Calculated properties

Within LDA, a (001)-oriented rock salt InN surface (9.3 Å thin film) (remark: doubtful: it includes the strain energy of another functional's geometry) is found to have a surface energy γ of 1.10 J/m^2.
The (110) surface of MgNi2Sn (Fm-3m) (8.7 Å film) was studied in revPBE (remark: doubtful: it includes the strain energy of another functional's geometry), where its surface energy γ equals 0.86 J/m^2.
a (10$\bar{1}$0)-oriented WN surface (P6$_{3}$mc, no. 186) (7.6 Å thin film) was studied in rev-vdW-DF2, where its surface energy γ equals 1.72 J/m^2.
Within PW91, a (001)-oriented Co surface (Fm$\bar{3}$m, no. 225) (15.6 Å thin film) (remark: doubtful: it includes the strain energy of another functional's geometry) is found to have a surface energy γ of 2.80 J/m^2. As measured, Co (Fm-3m) has a mean surface energy of 1.95 J/m² (solid at melting point).
Within PET-OMAD-S (machine-learned potential), a (010)-oriented MgCdZn$_{2}$O$_{4}$ surface (Amm2, no. 38) (11.8 Å thin film) is found to have a surface energy γ of 2.43 J/m^2.
a (110)-oriented CrB$_{4}$ surface (Immm, no. 71) (9.6 Å thin film) was studied in LDA (remark: doubtful), where its surface energy γ equals 2.81 J/m^2.
a (110)-oriented Cr$_{2}$In surface (I4/mmm, no. 139) (8.5 Å thin film) was studied in r2SCAN+rVV10 (remark: doubtful: it includes the strain energy of another functional's geometry), where its surface energy γ equals 1.72 J/m^2.
Within PBE+D3(BJ), a (10$\bar{1}$0)-oriented ZnO surface (8.4 Å thin film) (remark: doubtful: it includes the strain energy of another functional's geometry) is found to have a surface energy γ of 1.18 J/m^2.
The (0001) surface of β-Ge3N4 (P63/m) (4.6 Å film) was studied in LDA, where its surface energy γ equals 2.52 J/m^2.
a (11$\bar{2}$0)-oriented Nb$_{3}$VN$_{4}$ surface (P$\bar{6}$m2, no. 187) (7.3 Å thin film) was studied in SevenNet-l3i5 (machine-learned potential), where its surface energy γ equals 1.64 J/m^2.
Within PBEsol, a (110)-oriented WAlAs surface (I4mm, no. 107) (4.6 Å thin film) is found to have a surface energy γ of 1.81 J/m^2.
Within PET-OMat-S (machine-learned potential), a (110)-oriented CoAl$_{7}$ surface (P2/m, no. 10) (7.2 Å thin film) is found to have a surface energy γ of 0.81 J/m^2.
a (10$\bar{1}$0)-oriented CoAl surface (P6$_{3}$/mmc, no. 194) (7.0 Å thin film) was studied in PBEsol (remark: doubtful: the cells may differ in a second way, such as a distortion that only some of them made, so their differences needn't come from the stated change), where its surface energy γ equals 1.35 J/m^2.
Within PW91, the (0001) surface of NaMo3Se3 (P63/m) (4.5 Å film) (remark: doubtful: it includes the strain energy of another functional's geometry) is found to have a surface energy γ of 1.01 J/m^2.
Within PBE, a (11$\bar{2}$0)-oriented SnGe surface (P6$_{3}$/mmc, no. 194) (4.1 Å thin film) is found to have a surface energy γ of 0.37 J/m^2.
a (11$\bar{2}$0)-oriented 2H-CuGaO$_{2}$ surface (5.9 Å thin film) was studied in MACE-MPA-0 (machine-learned potential), where its surface energy γ equals 0.82 J/m^2.